## Ni2AsSb (P-6m2)
r2SCAN results
electronic density of states near the Fermi level (within about 0.4 eV): 0.527 states/eV per atom

## HfWO4 (P4/mmm, no. 123), substitutional lanthanum on the hafnium site (La_Hf), 1 out of 4
PBEsol results
electronic density of states near the Fermi level (within about 0.4 eV): 0.514 states/eV per atom

## TiTaAl4 (Amm2, no. 38), neutral titanium vacancy (V_Ti), 36-site supercell
PBE results
electronic density of states near the Fermi level (within about 0.4 eV): 0.428 states/eV per atom

## PtGa2 (I4/mmm, no. 139), with -0.8% equibiaxial strain applied parallel to (001)
AM05 results
electronic density of states near the Fermi level (within about 0.4 eV): 0.382 states/eV per atom

## HfNb3O8 (Pmmm, no. 47)
PBE results
electronic density of states near the Fermi level (within about 0.4 eV): 0.446 states/eV per atom

## TiPtSe4 (P-3m1, no. 164), neutral selenium vacancy (V_Se) (next to 3 Pt), 24-site supercell
PBE+D3(BJ) results
electronic density of states near the Fermi level (within about 0.4 eV): 0.385 states/eV per atom

## PtNi3Si4 (Pm, no. 6), neutral antisite silicon on the nickel sublattice (Si_Ni) (site 3 of 3), 32-site supercell
PBEsol results
electronic density of states near the Fermi level (within about 0.4 eV): 0.319 states/eV per atom

## Co2Ni3Al5 (Cmmm, no. 65), neutral antisite nickel on the aluminum sublattice (Ni_Al) (next to 6 Co and 2 Ni), 40-site supercell
r²SCAN+rVV10 results
electronic density of states near the Fermi level (within about 0.4 eV): 0.527 states/eV per atom

## ordered MoS0.75Te1.25, nanosheet
r2SCAN results
electronic density of states near the Fermi level (within about 0.4 eV): 0.268 states/eV per atom

## Ge7C (P3m1, no. 156), substitutional bismuth on the germanium site (Bi_Ge) (site 2 of 7), Bi doping level: 3.57%
PBE results
electronic density of states near the Fermi level (within about 0.4 eV): 0.162 states/eV per atom

## ordered TiSi0.75Ge0.25 (Fmmm, no. 69), substitutional arsenic on the silicon site (As_Si) (next to 2 Ge, 2 Si and 8 Ti), As doping level: 16.7%
AM05 results
electronic density of states near the Fermi level (within about 0.4 eV): 0.647 states/eV per atom

## Si5C3Ge2 (Cm, no. 8), neutral carbon vacancy (V_C) (site 3 of 3), 30-site supercell
r²SCAN+rVV10 results
electronic density of states near the Fermi level (within about 0.4 eV): 0.188 states/eV per atom